First-principles data

According to r²SCAN, the (11-20) surface plane of Cs-Rb-Hg-Bi compound Cs2Rb2HgBi2 (space group R-3m, #166) (6.4 Å thick) has an electron affinity χ of 1.3 eV. According to PBEsol+SOC, a nanosheet of tin nickel fluoride Sn2NiF6 (space group P-3, #147) (1L nanosheet) has an electron affinity χ of 5.1 eV. At the HSE12 level, a slab cut parallel to the (11-20) plane of rubidium yttrium scandium sulfide Rb2YScS4 (~8 Å thick) shows an electron affinity χ of 1.6 eV. According to HSE06, the (11-20) surface plane of lithium magnesium hydride LiMgH3 (space group R-3, #148) (9.9 Å thick) has an electron affinity χ of 1.7 eV. According to r²SCAN, the (100) surface of BaIn2Te4 (space group I422) (12.7 Å film) has an electron affinity χ of 4.1 eV. At the r²SCAN level, the (11-20) surface of GaAl3P3As (space group P3m1) (5.8 Å film) shows an electron affinity χ of 4.4 eV. According to MS1, the (010) surface of BaN6 (space group P21/m) (10.8 Å film) has an electron affinity χ of 1.0 eV. Experiment gives AlSb (zincblende, F-43m) an electron affinity of 3.65 eV. According to LDA, the (100) surface plane of aluminum antimonide (space group P42/mnm, #136) (11.2 Å thick) has an electron affinity χ of 4.9 eV. According to MS0, the (100) surface plane of Ga2CuAsTe2 (space group I-4m2, #119) (10.4 Å thick) has an electron affinity χ of 4.1 eV. At the r2SCAN+D4 level, the (010) surface plane of Al3BNP3 (space group Cm, #8) (7.0 Å thick) shows an electron affinity χ of 4.1 eV. At the HSE06 level, the (101) surface plane of AlNaPo2 (space group I4/mcm, #140) (10.7 Å thick) shows an electron affinity χ of 3.4 eV. At the vdW-DF2 level, the (11-20) surface plane of rhombohedral barium bismuthate (6.2 Å thick) shows an electron affinity χ of 4.6 eV. At the LDA level, the (11-20) surface of CdInAsS (space group R3m) (10.6 Å film) shows an electron affinity χ of 4.6 eV. According to PBEsol, the (110) surface plane of Mg2Si3O8 (space group C2/m, #12) (9.4 Å thick) has an electron affinity χ of 3.0 eV. At the r²SCAN level, the (11-20) surface plane of uranium lanthanum oxide ULa2O6 (space group P-3m1, #164) (5.9 Å thick) shows an electron affinity χ of 3.7 eV. According to r2SCAN+rVV10, the (010) surface of Na2CrF4 (space group P21/c) (9.4 Å film) has an electron affinity χ of 1.1 eV. According to SG4, the (100) surface plane of cadmium mercury zinc selenide CdHg2Zn2Se5 (space group Imm2, #44) (4.2 Å thick) has an electron affinity χ of 3.8 eV. At the r²SCAN level, the (100) surface plane of barium zinc titanium selenide BaZnTiSe4 (space group P4/nbm, #125) (8.1 Å thick) shows an electron affinity χ of 4.0 eV. According to r2SCAN+D3(BJ), a nanosheet of In4Se3S (remark: doubtful) has an electron affinity χ of 4.3 eV. According to r²SCAN, the (100) surface plane of TiCs2ClBr5 (space group I4mm, #107) (7.5 Å thick) has an electron affinity χ of 4.6 eV. According to HSE06, the (100) surface of PuOBr (space group P4/nmm) (4.0 Å film) has an electron affinity χ of 2.8 eV. At the HSE06 level, the (11-20) surface plane of Al3GaAsSb3 (space group P3m1, #156) (4.3 Å thick) shows an electron affinity χ of 3.6 eV. According to HSE06+D3(BJ), a nanosheet of HfSeTe (space group Cm, #8) (1L nanosheet) has an electron affinity χ of 4.7 eV. At the LDA level, a nanosheet of Sn3TeSeS4 (remark: doubtful) shows an electron affinity χ of 5.2 eV. According to PBEsol, the (11-20) surface plane of magnesium zinc telluride MgZn3Te4 (space group P3m1, #156) (8.7 Å thick) has an electron affinity χ of 3.3 eV. At the PBEsol level, the (010) surface of BaSnS3 (space group Pnma) (3.9 Å film) shows an electron affinity χ of 3.8 eV. At the PBEsol level, the (10-10) surface plane of SnSiGe2 (space group P-3m1, #164) (H-terminated 10.7 Å slab) shows an electron affinity χ of 4.0 eV. According to r²SCAN, the (11-20) surface plane of K3Cl2I (space group P-3m1, #164) (6.9 Å thick) has an electron affinity χ of 1.2 eV. At the PBEsol level, the (11-20) surface plane of Ti2WSiC4 (space group P3m1, #156) (6.5 Å thick) shows an electron affinity χ of 3.8 eV. According to SOGGA, a nanosheet of scandium selenide ScSe2 has an electron affinity χ of 4.4 eV. According to HSEsol, the (100) surface of LuCoH3 (space group Cmcm) (7.1 Å film) (remark: doubtful: this k-mesh is coarse for a metal) has an electron affinity χ of 2.8 eV. According to HISS, the (100) surface plane of Cd5SSe4 (space group I-4m2, #119) (6.4 Å thick) has an electron affinity χ of 3.8 eV.